PtS [P42/m], Br on S's site by HSE06 => ε(0/+1) − Ev 1.21 eV, donor ionization energy (0/+1) 0.04 eV
BiO(NO3) [Aem2] by r²SCAN+rVV10 => E_exf per unit area 19.7 meV/Å^2, exfoliation energy per atom 27 meV/atom, ionisation energy of the monolayer 8.55 eV
VPS4 [C2/m], (11-1) surface, ending in S over S, P and V by r²SCAN+rVV10 => S surface-atom displacement along the outward normal, referenced to the slab center 0.04 Å
wurtzite gallium mononitride, O–Al defect pair (O_N–Al_Ga) by HSE06 => pairing energy (Al_Ga^{×} + O_N^{•} ⇌ (Al_Ga-O_N)^{•}, positive if bound) 0.07 eV
CoBO3 [No. 167], C-for-O substitution, assuming phase equilibrium with the bulk decomposition products by r²SCAN with HSE06 band edges (remark: further charges may be stable) => defect formation energy E^f for a mid-gap Fermi level 7.33 eV
Fe5O8 [No. 12], (100) face, outermost layer Fe, subsurface 2 O by r²SCAN => local magnetic moment of the topmost Fe atoms 3.35 μ_B
Bi2Se2S [No. 160], antisite S on the Bi sublattice, Wyck. 3a, frac. coords. 0 0 0.2 by r²SCAN+rVV10 with HSE06 band edges => ε(-1/+1) − Ev 0.53 eV, Ec − ε(-1/+1) 0.59 eV
Sb3O2F5 [P2/c], F and O on each other's sites, charge: 0 by r²SCAN+rVV10 => formation energy of a close antisite pair 0.37 eV
half-Heusler TmNiBi, (100) face, outermost layer a half-occupied layer of Ni, subsurface TmBi, from the bulk band edges by HSE06 (remark: 4f levels left out) => ionisation energy 3.60 eV
alpha-aluminum(III) oxide, N–Mg defect pair (N_O–Mg_Al) by PBE0 => ε(+2/+3) − Ev 1.39 eV, ε(+1/+2) − Ev 1.90 eV, ε(0/+1) − Ev 2.00 eV, acceptor ionization energy (-1/0) 2.31 eV
Sr3La(CN2)2F5 [No. 8], Sr diffusion via vacancies, ion charge: 2, path: the easiest by HSE06 on a learned potential's paths => migration energy ΔEm 0.79 eV
Tl2HfSe3 [No. 11], (001) face, outermost layer a half-occupied layer of Tl, subsurface Se by r²SCAN+rVV10 => surface formation energy 0.25 J/m2
rock-salt yttrium(III) nitride, Y self-interstitial, growth conditions most conducive to defect formation by r²SCAN with HSE06 band edges (remark: further charges may be stable) => formation energy (charge +3, Fermi level at VBM) 3.25 eV, formation energy (charge +2, Fermi level at VBM) 4.34 eV, formation energy (charge +1, Fermi level at VBM) 5.43 eV, formation energy (charge 0, Fermi level at VBM) 6.53 eV
FeIBr5 [C2/c] by r²SCAN+U+rVV10 => total magnetic moment per atom 0.00 μB per atom
magnesium diselenite [No. 60], H interstitial by HSE06 => ε(-1/+1) − Ev 2.77 eV, Ec − ε(-1/+1) 1.62 eV
Cu2MgSiSe2S2 [C2], (001) surface, ending in half a plane of Mg over Se by r²SCAN => Mg surface-atom displacement along the outward normal, referenced to the slab center -1.15 Å